DFT results

Compound, Space group, Case, Theory, Result
monoclinic BaSr2CaSe4, "P2/m, monoclinic", -, HSE06, calculated Eg^dir 2.942 eV
orthorhombic BaTeI, "Immm, orthorhombic", -, HSE06, calculated energy band gap 1.70 eV
monoclinic ZrSnSe4, "C2/m, monoclinic", constrained to the ZrTiSe4 lattice, optB86b-vdW, density of states N(E) averaged over approximately EF ± 0.2 eV 0.233 states/eV per atom
BeZn3O4, I-42m, -, RPA@r2SCAN, ΔHf -2.03 eV per atom